With scalar-relativistic ωB97M-V, we obtain for a single gas-phase pair of neutral Li and Hg atoms (lowest electronic state obtained, classical binary collision, repulsive part of the potential only, energy in the centre-of-mass frame) (remark: not checked against measurements) a momentum-transfer cross section (at 100 eV) of 2.34 Å², a momentum-transfer cross section (at 300 eV) of 1.24 Å², a momentum-transfer cross section (at 1000 eV) of 0.553 Å² and a momentum-transfer cross section (at 3000 eV) of 0.234 Å².
With r2SCAN meta-GGA, we obtain for B on O's site in MgAl2O4 spinel (Fd-3m) (remark: the spin is unsure) a unpaired electrons (charge +5) of 0.0, a unpaired electrons (charge +3) of 0.0, a unpaired electrons (charge +2) of 1, a unpaired electrons (charge +1) of 0.0, a unpaired electrons (charge 0) of 3 and a unpaired electrons (charge -1) of 2.